Simulation summary

compound; system; theory; remark; lowest of three vibrational eigenfrequencies with only the O atom free to move [cm⁻¹]; ν_mid(O) (middle of 3 modes, fixed host) [cm⁻¹]; highest of the three vibrational frequencies of O (host atoms fixed) [cm⁻¹]
adsorbed O atom on RuAl(100) with Al termination; 1.4 O atoms/nm², most stable site; rev-vdW-DF2; -; 55; 500; 514
atomic O on the Ni-terminated δ-Ni2Si(100) surface; axes b < a < c, the most weakly bound atom of an adsorbed layer of 5.7 O atoms/nm² (3 per cell), with the others left on the surface, most stable site; rev-vdW-DF2; metastable, as a structure with a displaced host atom lies lower; 134; 422; 719